Calculated properties

crystal & space group & system & functional & remark & result \\
\hline
W & No. 229 & ordered alloy formed by replacing 1 out of every 16 W atoms with Ca, neutral W15Ca cell of symmetry Pm-3m, in tension along [100], other stresses relaxed & r2SCAN meta-GGA & - & true tensile stress (at 15% tensile strain) 27.7 GPa; true tensile stress (at 17.5% tensile strain) 26.8 GPa \\
indium on the aluminum site near the interface of a-Al2O3 on a-InGa3Zn2O8 & - & 4.8 Å into the amorphous Al2O3 from interface 2, at a site bonded to 5 O, Fermi level at the VBM of amorphous InGa3Zn2O8, against tetragonal In and fcc Al & r2SCAN meta-GGA & one site in one model; not checked against measurements & formation energy (charge 0) 3.58 eV \\
amorphous phase of In-Ga-Zn-O with 2:1:3 cation stoichiometry & - & O atom (bonded to 2 In and 2 Zn; 3.69 Å from the defect) at interstitial H (charge +1; as a hydroxyl; nearest metals Zn at 2.4 Å, Ga at 2.4 Å, In at 2.4 Å, Zn at 2.6 Å and In at 2.7 Å) & HSE06 on r²SCAN geometries & such values missed their lab check; a learned potential made the glass; includes a lasting rearrangement of the glass & quadrupole coupling C_Q of ¹⁷O -2.80 MHz \\
hydroxylated monoclinic HfO2(-111) surface (2.3 terminal OH/nm², 2.3 bridging OH/nm²) & - & surface Hf atom (bonded to 6 O, and to I of the adsorbate; 1.9 Å below the adsorbate-free surface's top heavy atom) beside intact adsorbed HI, coverage 0.76 per nm² & HSE06 ΔSCF on r²SCAN+rVV10 geometries & its lab check passed, but had no case like this; its calibration, in a metal, may not carry over; at best metastable, as a reacted form is lower; less sure for a transition metal in a compound & core-level Hf 4f7/2 binding energy (from the vacuum level of the adsorbate-free surface, calibrated to one measured line) 21.47 eV \\
Ge(110), with one H on each top Ge atom, after adsorbing 1.5 O per nm² & - & removal of one surface atom as Ge(g), 1.36 nm² cell & r²SCAN+rVV10 & not checked against measurements; an upper bound & removal energy (at the easiest site found, with any ligands taken from the surface) 5.81 eV \\
C(100)-(2×1):H diamond with one H per dimer C & - & etch step (*C)2(*CH)CH + H2O(g) → (*C)(*CH)CH(OH) + *CH (H2O breaking the C-C back bond), 1.01 nm² cell & transition-state theory on rev-vdW-DF2//r²SCAN+rVV10 & r2SCAN+rVV10 missed its lab check on barriers & log10 of the rate of crossing the barrier in s⁻¹ (from the gas at 1 Torr, per free site, 25 °C) -78.7; log10 of the rate of crossing the barrier in s⁻¹ (from the gas at 1 Torr, per free site, 250 °C) -43.5; log10 of the rate of crossing the barrier in s⁻¹ (from the gas at 1 Torr, per free site, 600 °C) -24.7; log10 of the rate constant of crossing the barrier in s⁻¹ (from the adsorbed state, 25 °C) -72.5 \\
molybdenite (MoS2) & No. 194 & Nb-O pair (Nb(Mo)–O(S)), 2H polytype, at the measured lattice, charge -1, atom: Nb with 1 O at 2.08 Å and 5 S at 2.44 to 2.45 Å, part of the defect & r2SCAN meta-GGA & - & Bader charge of Nb (ground state) 1.75 e \\
gaseous Ta(CH3)3(NH2)Cl & - & - & ωB97X-D3(BJ) & - & dipole moment 3.55 D \\
bare β-Ga2O3(010) & - & etch step *GaF + HF(g) → *GaF-F + H (on 1 O), where F is shared with Ga (HF splitting its H-F bond; once the site has reacted with 1 HF), 1.37 nm² cell & r²SCAN+rVV10 & the molecule first splits at other atoms; the saddle covers only a later part of the step; the surface is metastable, as it has a lower form; charges from the smooth valence density & Bader charge of the reacting Ga atom at the transition state 1.98 e; Bader charge of the reacting O atom at the transition state -1.31 e; Bader charge of the reacting F atom at the transition state -0.75 e; Bader charge of the reacting H atom at the transition state 0.69 e \\
beta-Si3N4 & P63/m & B on Si's site next to a vacancy of N, on the N site with 3 Si neighbours at a mean 1.73 Å, net spin 0 μB at charge 0 and 1 μB at charge -1 & DD-r²SCAN & one charge is never the lowest (negative U) & transition level above valence band (0/-1) 5.38 eV; transition level below conduction band (0/-1) 1.57 eV \\
bare Pd(111) & - & O atom (bonded to H and C, and to Pd of the surface) of intact adsorbed EtOH, coverage 0.95 per nm² & r²SCAN+rVV10 & - & bond length O-H 0.97 Å; bond length O-C 1.45 Å; bond length O-Pd (to the surface) 2.30 Å; height above the adsorbate-free surface's top heavy atom 2.3 Å \\
Si→Sb substitution at the coincident-site-lattice interface of C54 TiSi2(001) and body-centered cubic Ta(110) & - & one solute atom per 1.18 nm², matched at 6:15 surface cells, rotated by 10.7°, Ta strained by 1.6% and 0.2%, with a the shortest axis and c the longest & r2SCAN meta-GGA & not checked against measurements; an idealized interface, with no sites tried inside the Ta & segregation energy from a substitutional site in bulk TiSi2 (negative if bound) (most stable site) -0.71 eV \\
V2AlC & No. 194 & N bound to the Al vacancy & r²SCAN+rVV10 on rescaled r²SCAN geometries & not checked against measurements & log10 of the vacancies per host atom needed to trap half of the N (100 °C) -4.6; log10 of the vacancies per host atom needed to trap half of the N (400 °C) -3.1; log10 of the vacancies per host atom needed to trap half of the N (800 °C) -2.5 \\
cubic SrTiO3 & No. 221 & Pt interstitial & r²SCAN with HSE06 band edges & a lower state may be missing; a charge may not be stable & zero phonon line (electron capture at charge +3) 2.69 eV; relaxation energy (electron capture at charge +3) 0.84 eV; mean phonon energy (electron capture at charge +3) 75 meV; lower bound on the Huang Rhys factor (electron capture at charge +3) 11.2; classical barrier to nonradiative capture (electron capture at charge +3) 1.01 eV; emission width at 300 K (electron capture at charge +3) 0.63 eV \\
the reactant complex of the gas-phase protolysis NbBr5 + (CH3)2NNH2 → Nb(CH3N(CH3)NH)Br4 + HBr & - & singlet & ωB97X-D3(BJ) & - & H-Br distance (bond that the reaction forms) 2.69 Å; H-Br Mayer bond order (bond that the reaction forms) 0.00 \\
monoclinic ZrO2 & - & Hf-Si pair (Hf(Zr)–Si(Zr)), charge -1, spin 1/2, about C1 symmetry, nucleus: Zr with 7 O at 2.03 to 2.31 Å, 2.93 Å from the atom with the most spin & HSE06 hybrid DFT & the isotropic part lacks core polarization & axial ⁹¹Zr hyperfine coupling b (A∥ = a + 2b) -0.63 MHz \\
model 2 of the a-HfO2/a-SiO2 interface with a nearby O vacancy and added F & - & 1.0 Å into the amorphous HfO2 from interface 1 & HISS & one site in one model; a lower structure may be missing; not checked against measurements & passivation reaction energy (negative if exothermic) exchanging atoms with F2 molecules (Fermi level at mid-gap of amorphous HfO2) -5.34 eV; passivation reaction energy (negative if exothermic) from HF, releasing 1/2 H2 (Fermi level at mid-gap of amorphous HfO2) -2.30 eV \\
reaction Ta(NH2)Cp(CO)2* → TaCp(NH)(CO)2* + H* on N-terminated ε-TaN(10-11) & - & - & RPBE//rev-vdW-DF2 & this method puts whole depositions too far uphill & reaction energy (each species adsorbed separately) -0.94 eV \\
Si vacancy–H complex near the HfO2/Si(001) interface & - & 3.1 Å into the Si from interface 1, the upper (001) face of Si against HfO2 & HSE06 hybrid DFT & one site in one model; includes a wider rearrangement of the stack; its rebonding leaves an atom further out short of a bond; the passivant doesn't stay bonded at the defect; the defect moves or rebonds away from this site; its depth differs with its charge; not checked against measurements & binding energy (positive if bound) relative to a free H atom (charge +2 before and after) 2.76 eV \\
the reaction SiH(CH3)3* → Si(CH3)3* + H* on Ru(0001) precovered with 5.9 CH3 per nm² & - & 1.02 nm² cell & rev-vdW-DF2 & this method missed its lab check on clean surfaces' barriers; an adsorbed state may be short-lived & activation barrier from the adsorbed reactant 0.25 eV \\
unmodified iridium (111) & - & ordered monolayer of the amine C4H11N (R-NH2 → RNH2*, R = butyl), 3.93 molecules per nm², 1 per cell & BEEF-vdW on rev-vdW-DF2 geometries & not checked against measurements & work function of the uncoated surface 5.72 eV \\
an O vacancy near the interface of monoclinic ZrO2(001) on amorphous SiO2 & - & 0.5 Å into the monoclinic ZrO2 from interface 2, at a site bonded to 1 Si + 2 Zr, Fermi level at the VBM of monoclinic ZrO2, against O2 molecules & r2SCAN meta-GGA & one site in one model; a nearby site is lower; a lower state of another sort isn't counted; not checked against measurements & formation energy (charge +2) -0.67 eV \\
Sc-doped tetragonal (P42/nmc) HfO2 with Sc on 12.5% of cation sites and compensating vacancies on 3.12% of O sites & - & clamped to the polar phase's (111) plane at -2% biaxial strain, in its own lowest orientation, one quasi-random Hf28Sc4O62 cell & r2SCAN meta-GGA & the same calculation in r2SCAN+rVV10 missed its lab check; the tetragonal cell is distorted, and is tetragonal only on average & energy relative to the polar Pca21 film -3.0 meV per formula unit \\
amorphous In-Zn-O with In:Zn = 1:3 & - & Zn atom (bonded to 4 O; 2.44 Å from the defect) at two interstitial H from a split H2 (charge 0; as one H on metal and a hydroxyl; the metals nearest to either H are Zn at 1.6 Å, Zn at 2.3 Å, Zn at 2.4 Å, Zn at 2.4 Å and Zn at 2.6 Å) & r2SCAN meta-GGA & not checked against measurements; a learned potential made the glass; with the core hole its sign may differ & initial-state Zn 1s binding-energy shift (relative to its element's mean in the defect-free film) 0.03 eV; initial-state Zn 1s binding-energy shift (relative to the same atom without the defect) 0.34 eV \\